Computed values

reduced-density amorphous InGaZnO4 (ρ = 5.24 g cm⁻³), O atom (bonded to 4 In; 3.67 Å from the defect) at interstitial H (charge +1; as a hydroxyl; nearest metals Zn at 2.4 Å, Zn at 2.4 Å, In at 2.7 Å, In at 2.7 Å and In at 2.7 Å) by HSE06 on r2SCAN geometries (remark: such values missed their lab check; a learned potential made the glass) -> quadrupole coupling C_Q of ¹⁷O -1.20 MHz
In-Ga-O in the amorphous phase (In:Ga at. ratio 1:1), O atom (bonded to 1 In and 2 Ga at 1.88 to 2.27 Å), defect-free quenched configuration #3 by LAK on r2SCAN geometries (remark: such values missed their lab check; a learned potential made the glass) -> quadrupole coupling C_Q of ¹⁷O 4.42 MHz
amorphous In-Ga-Zn-O (In:Ga:Zn = 2:1:3), O atom (bonded to 2 In and 2 Zn at 1.97 to 2.23 Å), defect-free quenched configuration #2 by DFT (r2SCAN) (remark: such values missed their lab check; a learned potential made the glass) -> quadrupole coupling C_Q of ¹⁷O 5.68 MHz, field-gradient asymmetry η 0.19
amorphous In-Ga-Zn oxide (In:Ga:Zn = 5:1:3), O atom (bonded to 3 In and 1 Zn at 1.96 to 2.20 Å), defect-free, quenched sample 1 by DFT (r2SCAN) (remark: such values missed their lab check; a learned potential made the glass) -> quadrupole coupling C_Q of ¹⁷O 1.28 MHz, field-gradient asymmetry η 0.60
amorphous In-Ga-Zn oxide (In:Ga:Zn = 1:2:1), O atom (bonded to 1 Ga and 2 Zn; to 1 Ga and 3 Zn without the defect; 2.41 Å from the defect) at interstitial H (charge +1; as a hydroxyl; nearest metals Zn at 2.3 Å, Ga at 2.5 Å, In at 2.7 Å, Zn at 2.8 Å and Ga at 3.0 Å) by HSE06 on r2SCAN geometries (remark: such values missed their lab check; a learned potential made the glass; includes a lasting rearrangement of the glass) -> quadrupole coupling C_Q of ¹⁷O 4.74 MHz
amorphous In-Ga-Zn-O (In:Ga:Zn = 4:2:3), O atom (bonded to 2 In and 1 Zn; to 1 In and 2 Zn without the defect; 2.29 Å from the defect) at an O vacancy holding one H (charge +1; as H on metal; the missing O was bonded to 3 In and 1 Zn; nearest metals In at 1.9 Å, Zn at 2.0 Å, In at 2.5 Å, In at 3.1 Å and Zn at 3.5 Å) by LAK on r2SCAN geometries (remark: such values missed their lab check; a learned potential made the glass) -> quadrupole coupling C_Q of ¹⁷O 4.48 MHz
a-Ga2O3, O atom (bonded to 4 Ga at 1.91 to 2.23 Å), defect-free quenched configuration #3 by LAK on r2SCAN geometries (remark: such values missed their lab check; a learned potential made the glass) -> quadrupole coupling C_Q of ¹⁷O 2.24 MHz
In-Ga-O in the amorphous phase (In:Ga at. ratio 1:2), O atom (bonded to 3 In and 1 Ga; 2.87 Å from the defect) at interstitial H (charge -1; as H on metal; nearest metals In at 1.8 Å, Ga at 1.9 Å, Ga at 3.2 Å, In at 3.3 Å and Ga at 3.7 Å) by HSE06 on r2SCAN geometries (remark: such values missed their lab check; a learned potential made the glass; usually not the lowest form at this charge) -> quadrupole coupling C_Q of ¹⁷O -2.80 MHz
amorphous In-Ga-Zn-O (In:Ga:Zn = 5:1:6), O atom (bonded to 4 In; 2.72 Å from the defect) at interstitial H (charge -1; as a hydroxyl; nearest metals Zn at 2.4 Å, In at 2.6 Å, In at 2.8 Å, In at 2.9 Å and In at 3.1 Å) by DFT (r2SCAN) (remark: such values missed their lab check; a learned potential made the glass; metals trap two of the electrons, and in HSE06 such forms are almost never as stable as charge +1; includes a lasting rearrangement of the glass) -> quadrupole coupling C_Q of ¹⁷O 2.70 MHz, field-gradient asymmetry η 0.84
In-Ga-O in the amorphous phase (In:Ga at. ratio 1:5), O atom (bonded to 3 Ga; 3.49 Å from the defect) at interstitial H (charge -1; as a hydroxyl; nearest metals Ga at 2.5 Å, In at 2.6 Å, Ga at 2.7 Å, Ga at 3.0 Å and Ga at 3.1 Å) by HSE06 on r2SCAN geometries (remark: such values missed their lab check; a learned potential made the glass; metals trap two of the electrons, and in HSE06 such forms are almost never as stable as charge +1) -> quadrupole coupling C_Q of ¹⁷O -5.28 MHz
amorphous In-Ga-Zn oxide (In:Ga:Zn = 2:2:1), O atom (bonded to 1 In, 1 Ga and 1 Zn; to 2 In and 1 Ga without the defect; 3.59 Å from the defect) at interstitial H (charge -1; as a hydroxyl; nearest metals Ga at 2.4 Å, In at 2.6 Å, In at 2.6 Å, In at 2.6 Å and In at 2.9 Å) by HSE06 on r2SCAN geometries (remark: such values missed their lab check; a learned potential made the glass; it may ionize in a larger cell; metals trap two of the electrons, and in HSE06 such forms are almost never as stable as charge +1) -> quadrupole coupling C_Q of ¹⁷O 5.20 MHz
Ga-Zn-O in the amorphous phase (Ga:Zn at. ratio 1:5), O atom (bonded to 2 Ga and 2 Zn; 3.23 Å from the defect) at an O vacancy holding one H (charge -1; as H on metal; the missing O was bonded to 4 Zn; nearest metals Zn at 1.4 Å, Zn at 1.6 Å, Zn at 1.8 Å, Zn at 2.2 Å and Zn at 3.6 Å) by DFT (r2SCAN) (remark: such values missed their lab check; a learned potential made the glass; metals trap two of the electrons, and in HSE06 such forms are almost never as stable as charge +1) -> quadrupole coupling C_Q of ¹⁷O 2.30 MHz, field-gradient asymmetry η 0.86
amorphous In-Ga-Zn-O (In:Ga:Zn = 3:1:2), O atom (bonded to 2 In and 1 Zn; 3.41 Å from the defect) at an O vacancy holding one H (charge +1; as H on metal; the missing O was bonded to 2 In, 1 Ga and 1 Zn; nearest metals Zn at 2.0 Å, In at 2.1 Å, Ga at 2.3 Å, In at 2.5 Å and Zn at 3.2 Å) by DFT (r2SCAN) (remark: such values missed their lab check; a learned potential made the glass) -> quadrupole coupling C_Q of ¹⁷O 5.34 MHz, field-gradient asymmetry η 0.58
amorphous In-Ga-Zn-O (In:Ga:Zn = 10:1:1), O atom (bonded to 2 In and 1 Zn; 2.89 Å from the defect) at an O vacancy (charge 0; the missing O was bonded to 3 In; nearest metals In at 1.5 Å, In at 1.9 Å, In at 2.6 Å, In at 3.0 Å and In at 3.5 Å) by DFT (r2SCAN) (remark: such values missed their lab check; a learned potential made the glass) -> quadrupole coupling C_Q of ¹⁷O 5.50 MHz, field-gradient asymmetry η 0.47
amorphous In-Ga-Zn-O (In:Ga:Zn = 2:1:1), O atom (bonded to 2 In and 1 Ga; 3.13 Å from the defect) at an O vacancy (charge 0; the missing O was bonded to 1 In, 1 Ga and 1 Zn; nearest metals Ga at 1.5 Å, In at 1.7 Å, Zn at 2.0 Å, Ga at 3.1 Å and Zn at 3.5 Å) by DFT (r2SCAN) (remark: such values missed their lab check; a learned potential made the glass) -> quadrupole coupling C_Q of ¹⁷O 4.55 MHz, field-gradient asymmetry η 0.46
Ga-Zn-O in the amorphous phase (Ga:Zn at. ratio 1:1), O atom (bonded to 1 Ga and 2 Zn; 2.84 Å from the defect) at an O vacancy holding one H (charge -1; as H on metal; the missing O was bonded to 3 Ga; nearest metals Ga at 1.8 Å, Ga at 1.9 Å, Ga at 2.3 Å, Zn at 3.1 Å and Zn at 3.2 Å) by LAK on r2SCAN geometries (remark: such values missed their lab check; a learned potential made the glass; metals trap two of the electrons, and in HSE06 such forms are almost never as stable as charge +1) -> quadrupole coupling C_Q of ¹⁷O 4.04 MHz
amorphous In-Ga-Zn-O (In:Ga:Zn = 2:1:2), O atom (bonded to 2 In and 2 Zn; 3.76 Å from the defect) at interstitial H (charge +1; as a hydroxyl; nearest metals Ga at 2.3 Å, Ga at 2.5 Å, Zn at 2.7 Å, Ga at 3.3 Å and In at 3.3 Å) by LAK on r2SCAN geometries (remark: such values missed their lab check; a learned potential made the glass; includes a lasting rearrangement of the glass) -> quadrupole coupling C_Q of ¹⁷O 1.85 MHz
amorphous In-Ga-Zn oxide (In:Ga:Zn = 1:3:2), O atom (bonded to 2 Ga and 1 Zn; 3.31 Å from the defect) at interstitial H (charge -1; as H on metal; nearest metals Ga at 1.6 Å, Ga at 2.5 Å, Zn at 2.8 Å, Zn at 2.9 Å and Zn at 3.4 Å) by LAK on r2SCAN geometries (remark: such values missed their lab check; a learned potential made the glass; usually not the lowest form at this charge; includes a lasting rearrangement of the glass) -> quadrupole coupling C_Q of ¹⁷O 4.39 MHz
In-Zn-O in the amorphous phase (In:Zn at. ratio 2:1), O atom (bonded to 4 In; 2.69 Å from the defect) at an O vacancy holding two H (charge +2; as one H on metal and a hydroxyl; the missing O was bonded to 4 In; nearest metals In at 2.1 Å, In at 2.2 Å, In at 2.7 Å, In at 3.1 Å and In at 3.5 Å) by DFT (r2SCAN) (remark: such values missed their lab check; a learned potential made the glass) -> quadrupole coupling C_Q of ¹⁷O -2.09 MHz, field-gradient asymmetry η 0.28
In-Zn-O in the amorphous phase (In:Zn at. ratio 1:3), O atom (bonded to 1 In and 3 Zn; 1.77 Å from the defect) at interstitial H (charge -1; as a hydroxyl; nearest metals Zn at 2.2 Å, Zn at 2.3 Å, In at 2.5 Å, In at 2.6 Å and In at 2.6 Å) by DFT (r2SCAN) (remark: such values missed their lab check; a learned potential made the glass; it may ionize in a larger cell; metals trap two of the electrons, and in HSE06 such forms are almost never as stable as charge +1; includes a lasting rearrangement of the glass) -> quadrupole coupling C_Q of ¹⁷O -2.58 MHz, field-gradient asymmetry η 0.12
In-Ga-O in the amorphous phase (In:Ga at. ratio 3:1), O atom (bonded to 2 In and 1 Ga; to 3 In and 1 Ga without the defect; 2.47 Å from the defect) at an O vacancy (charge +2; the missing O was bonded to 2 In and 1 Ga; nearest metals In at 2.1 Å, Ga at 2.4 Å, In at 2.8 Å, In at 3.1 Å and In at 3.5 Å) by HSE06 on r2SCAN geometries (remark: such values missed their lab check; a learned potential made the glass; includes a lasting rearrangement of the glass) -> quadrupole coupling C_Q of ¹⁷O 5.74 MHz
In-Zn-O in the amorphous phase (In:Zn at. ratio 5:1), O atom (bonded to 2 In and 2 Zn at 1.98 to 2.34 Å), defect-free quenched configuration #1 by r2SCAN with semicore states (remark: such values missed their lab check; a learned potential made the glass) -> quadrupole coupling C_Q of ¹⁷O 2.86 MHz
amorphous In-Ga-Zn oxide (In:Ga:Zn = 1:3:6), O atom (bonded to 1 Ga and 2 Zn; 3.03 Å from the defect) at an O vacancy holding one H (charge -1; as H on metal; the missing O was bonded to 1 Ga and 3 Zn; nearest metals Zn at 1.4 Å, Zn at 1.4 Å, Zn at 1.6 Å, Zn at 3.4 Å and Zn at 3.4 Å) by LAK on r2SCAN geometries (remark: such values missed their lab check; a learned potential made the glass; metals trap two of the electrons, and in HSE06 such forms are almost never as stable as charge +1) -> quadrupole coupling C_Q of ¹⁷O 4.98 MHz
amorphous In-Ga-Zn-O (In:Ga:Zn = 1:1:2), O atom (bonded to 1 In, 1 Ga and 1 Zn at 1.80 to 2.08 Å), defect-free quenched configuration #2 by LAK on r2SCAN geometries (remark: such values missed their lab check; a learned potential made the glass) -> quadrupole coupling C_Q of ¹⁷O 4.69 MHz